At the r²SCAN level, monoclinic Gd$_2$TaO$_5$ [#12] shows a density of 8.50 g/cm³, an energy above competing phases of 60 meV/atom and a cohesive energy of 7.24 eV/atom.

According to r2SCAN+rVV10, rhombohedral ScInTe$_2$ [#166] has a density of 5.72 g/cm³, an energy above competing phases of 21 meV/atom, a cohesive energy of 3.96 eV/atom and a states at Fermi level of 0.13 per eV per atom.

At the r²SCAN level, orthorhombic YW$_4$B [#63] shows a density of 14.03 g/cm³, an energy above competing phases of 183 meV/atom, a cohesive energy of 7.02 eV/atom and a states at Fermi level of 0.60 per eV per atom.

According to r²SCAN, monoclinic Li$_2$Ti$_2$VN$_5$ [#14] has a density of 3.54 g/cm³, an energy above competing phases of 16 meV/atom and a cohesive energy of 5.47 eV/atom.

At the r²SCAN level, monoclinic InRuO$_4$ [#14] shows a density of 6.68 g/cm³, an energy above competing phases of 19 meV/atom and a cohesive energy of 4.70 eV/atom.

According to r²SCAN, rock-salt CrS has a density of 4.33 g/cm³, an energy above competing phases of 2 meV/atom, a cohesive energy of 4.11 eV/atom and a states at Fermi level of 0.38 per eV per atom. As measured, CrS (phase not stated) has a density of 3.97 g/cm³ (powder) and a cohesive energy of 4.27 eV per atom (heats of formation).

At the r²SCAN level, hexagonal CoS$_2$ [#194] shows a density of 4.40 g/cm³, an energy above competing phases of 109 meV/atom, a cohesive energy of 3.90 eV/atom and a states at Fermi level of 0.22 per eV per atom. Experiment gives CoS2 (cattierite, Pa-3) a density of 4.821 g/cm³.

At the r²SCAN level, monoclinic Ho$_4$Ga$_2$AlSi$_2$ [#12] shows a density of 7.67 g/cm³, an energy above competing phases of 9 meV/atom and a states at Fermi level of 0.46 per eV per atom.